With LDA, we obtain for the (010) facet of Y2ScZr3N6 in C2/m (9.8 Å slab) an electronic density of states near the Fermi level (within about 0.2 eV) of 0.445 states/eV per atom.
With r2SCAN, we obtain for the (100) surface of CaAuAl in P4/nmm (10.7 Å film) an electronic density of states near the Fermi level (within about 0.2 eV) of 0.563 states/eV per atom.